Q: What does HSEsol give for sulphur (S) (Cmcm) (at 4.5 GPa)?
A: The calculated minimum direct energy gap is 1.482 eV.

Task: estimate the PBE0-1/3 result for yttrium trifluoride (YF$_{3}$) (P6$_{3}$/mmc) (on the lattice of PuF3).
Answer: calculated minimum direct energy gap 11.19 eV

Q: What does optB88-vdW give for Cu$_{2}$BaO$_{2}$ (I4$_{1}$/amd) (+3% uniaxial strain along [001])?
A: The calculated minimum direct energy gap is 1.857 eV.

Task: estimate the GW (G0W0@r²SCAN) result for CdTeMoO$_{6}$ (P2$_{1}$2$_{1}$2) (on the lattice of CoTeMoO6).
Answer: calculated minimum direct energy gap 4.564 eV
When unstrained CdTeMoO6 (tetragonal, P-421m) is measured, the band gap is 3.59 eV.

Task: estimate the r2SCAN result for Al$_{5}$GaInP$_{7}$ (R3m).
Answer: calculated minimum direct energy gap 1.898 eV

Task: estimate the HSE06 result for Sc$_{2}$GeO$_{4}$ (R$\bar{3}$m) (at 3 GPa).
Answer: calculated minimum direct energy gap 3.214 eV

Task: estimate the r²SCAN+rVV10 result for Sn2Hg2SeTe3 (P3m1) (remark: doubtful: the gap is so narrow that the bands may be crossed or inverted).
Answer: calculated minimum direct energy gap 0.036 eV

Task: estimate the MN12-SX result for MgCdHgS3 (C2221).
Answer: calculated minimum direct energy gap 2.007 eV

Q: What does r2SCAN give for In2AlGa2P4As (Cm)?
A: The calculated minimum direct energy gap is 1.526 eV.

Task: estimate the HSE06 result for NiCaO$_{2}$ (P4/mmm) (remark: doubtful).
Answer: calculated minimum direct energy gap 2.558 eV

Task: estimate the HSE06+D3 result for AlGaS$_{3}$ (Cmc2$_{1}$) (-2.25% biaxial strain in the (010) plane).
Answer: calculated minimum direct energy gap 3.932 eV, E(ε) − E(0) 12.55 meV/atom and average in-plane normal stress (+ tensile, − compressive) -4.577 GPa

Q: What does GW (G0W0@r²SCAN) give for PbCsGeO$_{3}$F (P$\bar{6}$m2)?
A: The calculated minimum direct energy gap is 4.777 eV.